Calculations on monoclinic Cd2Ge2SbAs3(111) surface in C2, No. 5 with r²SCAN+rVV10 yield a surface energy of 0.6 J/m².
With r²SCAN+rVV10, we obtain for NaFePO4 in Pnma a bulk modulus of 100 GPa.
Calculations on orthorhombic Ti2VC3 in Immm, No. 71 with r2SCAN meta-GGA yield a density of 5.22 g/cm³, an energy above competing phases of 22 meV/atom, a cohesive energy of 6.98 eV/atom and a states at Fermi level of 0.34 per eV per atom.
With r2SCAN meta-GGA, we obtain for hexagonal ZnTi4N3 in P63/mcm, No. 193 a net magnetic moment of 0.0 μB per atom.
With r2SCAN meta-GGA, we obtain for monoclinic CaAsI in P21/m, No. 11 a shear modulus of 16 GPa and a Young's modulus of 37 GPa.
Calculations on the (010) surface of Mg7In8ReF40 in P-1 with r2SCAN meta-GGA yield a surface energy of 0.5 J/m².
With r²SCAN+rVV10, we obtain for Ruddlesden-Popper Ba2ZrO4 in I4/mmm, No. 139 a bulk modulus of 121 GPa.
Calculations on monoclinic KAgZrS3 in P21/m, No. 11 with r2SCAN meta-GGA yield a density of 3.89 g/cm³, an energy above competing phases of -17 meV/atom and a cohesive energy of 4.43 eV/atom.